Simulation summary

[r²SCAN+D3(BJ)-ATM] MgLuNO (Pmc21), on the lattice of MgLaNO: lowest optical-branch frequency at the BZ center (negative for an imaginary mode) = 94.07 cm^-1, mean high-frequency relative permittivity = 4.513, direction-averaged n(0) = 2.124
[HSE06] otavite (CdCO3), at 6 GPa: computed Eg = 4.7 eV